compound & symmetry & theory & DOS at E$_{F}$ with SOC [per eV per atom] \\
\hline
La$_{6}$Ga$_{2}$Bi & Immm & DFT-r2SCAN & 0.77 \\
Ba3Ca2Au4Zn2 & P-3m1 & DFT-r2SCAN & 0.50 \\